| compound | symmetry | case | theory | remark | result |
|---|---|---|---|---|---|
| Ag2(NO3)Br | Pnma | - | DFT (r2SCAN) | has imaginary modes | ε$_{inf}$ 3.94; refraction index 1.98; birefringence 0.147; sub-gap reflectivity R 0.109; α$_{el}$ 13.1 Å³ per formula unit; maximum polar LO phonon wavenumber 1407 cm⁻¹ |
| Sr$_{2}$Ti$_{2}$As$_{2}$OF$_{2}$ | I4/mmm, no. 139 | - | DFT (r2SCAN) | - | mean CLTE (100 K) 6.3 ×10⁻⁶ K⁻¹; mean CLTE (200 K) 9.7 ×10⁻⁶ K⁻¹; mean CLTE (300 K) 10.8 ×10⁻⁶ K⁻¹; mean CLTE (400 K) 11.3 ×10⁻⁶ K⁻¹; mean CLTE (500 K) 11.5 ×10⁻⁶ K⁻¹; mean CLTE (700 K) 11.7 ×10⁻⁶ K⁻¹ |
| Gd2S3-type Y2O3 | Pnma | - | DFT (r2SCAN) | - | Froehlich coupling parameter of the electron polaron 2.25; electron polaron binding energy 153 meV; electron polaron mass 1.1 m_0; averaged LO-phonon energy E$_{LO}$ 66 meV |
| BaGeS$_{2}$ | P2$_{1}$/c, no. 14 | for T = 600 K | r2SCAN+rVV10 | - | single-grain lattice thermal conductivity κ$_{l}$ (a axis, 100 nm grain) 0.61 W/mK; lattice thermal conductivity along the b axis within a single 100 nm grain 0.36 W/mK; phonon thermal conductivity in the c direction inside one 100 nm grain 0.63 W/mK |